Formula  Symmetry  System  Theory  Remark  Result
Be1 Hg3 S1 Te3  No. 25  -  DFT-PBEsol  -  formation energy -0.17 eV per atom
Ba2 Ge1 O6 Ta1  No. 123  -  DFT-HSE06  -  volume 13.6 A^3/atom
Ca1 Ga1 In1  No. 194  -  SevenNet-l3i5 (machine-learned potential)  -  volume 25.2 A^3/atom
Ba1 O6 Pb1 Ti2  No. 8  -  MACE-MPA-0 (machine-learned potential)  -  formation energy -2.85 eV per atom
TaRu6Al5  Cmmm  -  DFT-PBEsol  -  formation energy -0.67 eV per atom
Ge1 Si5 Ti3  No. 5  -  DFT (LDA)  -  formation energy -0.61 eV per atom
indium niobate  No. 13  uniaxial strain ∥ [100]: -1.6%  DFT-r2SCAN  doubtful  hole effective mass (harmonic mean over directions) 2.032 m₀
Co1 Pd4 Pt3  No. 12  -  DFT-PBEsol  -  DOS near E$_{F}$ (about ±0.2 eV) 1.446 states/eV per atom; spin polarization near the Fermi level -27.90 %; maximum site-projected spin moment 2.125 μ_B
Al1 Bi1 In5 P5  No. 156  -  TM  -  DOS near E$_{F}$ (about ±0.4 eV) 0.160 states/eV per atom
Co8 Fe4 Si3 Sn1  No. 221  -  SevenNet-0 (machine-learned potential)  without LO-TO splitting  top zone-centre optical mode 346 cm⁻¹
Na2 Ni1 O4 Sn1  No. 10  magnetic moments in a 120° spiral  DFT-HSE06  -  net magnetization 0.00 Bohr magnetons per atom
Hf3MoSe6  R-3  -  DFT-r2SCAN  -  net magnetization 0.16 Bohr magnetons per atom
C2 Se1 Sn4 Te1  No. 187  pressurized to 6 GPa  DFT-PBEsol  -  volume 18.6 A^3/atom
C3 Hf2 W2  No. 12  -  DFT-r2SCAN  -  volume 12.6 A^3/atom
As3 La6 P1 Se2  No. 12  -  DFT-r2SCAN  -  bulk modulus 72 GPa
MnP-type vanadium monosulfide  -  -2.4% equibiaxial strain in (010), other strain components zero  MGGAC  -  DOS near E$_{F}$ (about ±0.2 eV) 0.801 states/eV per atom
La4 N4 Ni1 Pd1  No. 65  -  SevenNet-0 (machine-learned potential)  -  formation energy -1.06 eV per atom
CsICl6  R-3  -1.5% biaxial strain in the (0001) plane  PBEsol+D3(BJ)  -  volume 26.6 A^3/atom
Hg2 La3 Sn4  No. 12  -  DFT-r2SCAN  -  crystal density 8.050 g cm⁻³; average nearest-neighbor distance 2.960 Å; unit-cell parameter a 12.38 Å; b-axis length 4.678 Å; lattice parameter c 9.379 Å; angle between the a and c axes of the conventional cell 100.9 °
Al3 As1 Sb2  No. 8  -  AM05  -  DOS near E$_{F}$ (about ±0.2 eV) 0.476 states/eV per atom
Ca1 Mn2 N1 P1  No. 63  -  DFT-PBEsol  -  net magnetization 0.38 Bohr magnetons per atom
C10H10Cl4N2Pt  C2/m  -  r²SCAN+D3(BJ)  -  electron effective mass m* 2.76 m₀
C10H4F2O2Se  Pnma  -  SevenNet-l3i5+D3(BJ) (machine-learned potential)  -  formation energy -0.25 eV per atom
Ir1 Sb1 Te1  No. 14  -  vdW-DF2  -  DOS near E$_{F}$ (about ±0.4 eV) 0.086 states/eV per atom
Fe1 Ga1 Ni1 Ti1  No. 216  -  mBEEF  not the ground state  volume 12.3 A^3/atom
SrPtF6  Fm-3m  +4.5% biaxial strain in the (001) plane  DFT-r2SCAN  -  E(ε) − E(0) 27.28 meV/atom; average in-plane stress (σ$_{xx}$ + σ$_{yy}$)/2 (tensile > 0) 4.439 GPa
Pt2 S2 Se4 Ti1  No. 156  pressurized to 0.5 GPa  rVV10  -  volume 21.0 A^3/atom
Bi1 In2 Ni5  No. 139  -  PET-OMat-S (machine-learned potential)  without LO-TO splitting  top zone-centre optical mode 228 cm⁻¹
cesium lead bromide  No. 127  uniaxial strain ∥ [100]: -1%  DFT-HSE06  -  calculated bandgap energy 2.51 eV
Cs2 H5 In1  No. 123  -  r²SCAN+D3(BJ)  -  hole effective mass (harmonic mean over directions) 0.818 m₀
Ta3NbO10  Cm  -  evGW0@r²SCAN  -  calculated E$_{g}$ (direct) 3.403 eV
O4 Rb3 Tc1  No. 121  -  MACE-MPA-0 (machine-learned potential)  -  volume 22.3 A^3/atom